Computed values

r2SCAN meta-GGA gives oxygen vacancy near the a-ZrO₂/a-Al₂O₃ interface (5.7 Å from interface 1 in a-ZrO₂, coordinated by 3 Zr) (remark: one site in one model; shallow levels aren't counted; a lower structure may be missing) a stable charge with the Fermi level at the VBM of amorphous ZrO2 of 2 e and a stable charge with the Fermi level at the CBM of amorphous ZrO2 of 0.00 e.